{"formula": "NiMn2O5", "sg": "P-1", "xc": "DFT (PBE)", "calculated density [g/cm3]": 5.21, "energy above the convex hull of competing phases [meV per atom]": 19, "atomization energy per atom [eV/atom]": 4.97}